Calculations on a free-standing 0.7 nm thick (10-10) film of Ru [P63/mmc] (6 atomic layers, both faces Ru-terminated and cut 0.78 Å above the next layer, with 8.7 F atoms/nm² adsorbed in an ordered layer on the top face) with r2SCAN meta-GGA (remark: magnetic here, unlike the bulk, perhaps spuriously; functionals differ widely on its moments) yield a Fermi-level DOS normalized per conductor atom of 1.05 states/(eV atom).